Simulation summary

Within r²SCAN+rVV10, IPW in P6_3mc, No. 186 is found to have a cell volume per atom of 21 Å^3/atom.

Within LDA, Ag2Ni3Sn2(010) surface in Cm, No. 8 (t_film = 10.0 Å) is found to have an electron work function of 4.8 eV.